DFT results

| crystal | case | method | quadrupolar coupling constant CQ of ¹¹⁵In [MHz] | spin-up minus spin-down electron count in the atom's Voronoi cell [electrons] |
|---|---|---|---|---|
| bixbyite indium(III) oxide | point defect N_i, charge +1, spin 1, about C1 symmetry, nucleus: In with 5 O at 2.08 to 2.20 Å and 1 N at 2.25 Å, 2.25 Å from the atom with the most spin | r2SCAN on HSE06 geometries | 153 | 0.023 |